DFT results

With r2SCAN+rVV10, we obtain for a surface Si atom (bonded to 3 N and H; 0.4 Å below the adsorbate-free surface's top heavy atom) beside intact adsorbed B2H6 on adsorbate-free β-Si₃N₄(0001) (coverage 0.67 × 10¹⁴ cm⁻²) (remark: the surface is metastable, as it has a lower form; at best metastable, as a reacted form is lower) a d_min(Si–N) of 1.61 angstrom, a length of the longest silicon–nitrogen bond of 1.77 angstrom and a r(Si-H) of 1.70 angstrom.